Computed values

| crystal | space group | method | result |
|---|---|---|---|
| Sc$_4$Bi$_2$SbSe | #10 | r2SCAN+rVV10 | Sc 3d PDOS at E$_F$ (states/eV/Sc atom) 0.53; Bi 6s PDOS at E$_F$ (states/eV/Bi atom) 0.002; Bi 6p PDOS at E$_F$ (states/eV/Bi atom) 0.084; Sb 5s PDOS at E$_F$ (states/eV/Sb atom) 0.003; Sb 5p PDOS at E$_F$ (states/eV/Sb atom) 0.064; Se 4p PDOS at E$_F$ (states/eV/Se atom) 0.041 |
| Ca$_2$Cu$_5$Al$_{12}$ | #166 | DFT (r2SCAN) | imaginary part of the dielectric constant due to interband transitions at 0.5 eV 93; imaginary part of the dielectric constant due to interband transitions at 0.75 eV 86; imaginary part of the dielectric constant due to interband transitions at 1 eV 65; imaginary part of the dielectric constant due to interband transitions at 1.25 eV 48; imaginary part of the dielectric constant due to interband transitions at 1.5 eV 43; imaginary part of the dielectric constant due to interband transitions at 2 eV 32 |
| HfAu$_4$Zn$_2$ | #166 | DFT (r2SCAN) | DOS at E$_F$ 0.40 per eV per atom |
| LaBiS | #129 | r2SCAN+rVV10 | DOS at E$_F$ 0.11 per eV per atom |
| Ag$_2$Cu$_3$F$_8$ | #12 | r2SCAN shifted to the HSE06 gap | refractive index at 39° from [001] at a wavelength of 589 nm 1.58; RI at 589 nm (along b) 1.68; n(589 nm) at 45° from the a axis 1.69 |
| C$_{15}$H$_{17}$N$_3$O$_2$S | #2 | r2SCAN+rVV10 | effective electron mass at 20° to the b* axis 1.1 mₑ; effective mass of conduction electrons along a direction inclined 6° to the reciprocal lattice vector a* 2.8 mₑ; m$_e$* (19° from [001]) 3.5 mₑ |
| Np2O2IBr | P4mm | hybrid DFT (HSE06) | calculated band gap 2.3 eV |
| Ir5Ga | Cmmm | DFT (r2SCAN) | mean Bader charge on iridium atoms -0.19 e; mean Bader charge on gallium atoms 0.94 e |
| SrAg$_4$P$_2$ | #166 | DFT (r2SCAN) | imaginary part of the dielectric constant due to interband transitions at 0.5 eV 7.7; imaginary part of the dielectric constant due to interband transitions at 0.75 eV 4.3; imaginary part of the dielectric constant due to interband transitions at 1 eV 3.7; imaginary part of the dielectric constant due to interband transitions at 1.25 eV 4.2; imaginary part of the dielectric constant due to interband transitions at 1.5 eV 6.2; imaginary part of the dielectric constant due to interband transitions at 2 eV 20 |
| ZrCo4Ga | F-43m | DFT (r2SCAN) | closest Co–Co contact distance 2.40 Å; nearest-neighbour Co–Ga distance 2.82 Å; nearest-neighbour Zr–Co distance 2.82 Å |
| Ti2WSi2 | P4/mbm | DFT (r2SCAN) | σ$_{abs}$/V for a small spherical nanoparticle in water at λ = 400–700 nm 12 μm²/μm³; σ$_{abs}$/V for a small spherical nanoparticle in water at λ = 700–1350 nm 5.0 μm²/μm³ |
| beta-LiZnPO$_4$·H$_2$O | - | DFT (r2SCAN) | nearest-neighbour H–O distance 0.97 Å; nearest-neighbour P–O distance 1.54 Å; nearest-neighbour Li–O distance 1.91 Å; nearest-neighbour Zn–O distance 1.93 Å |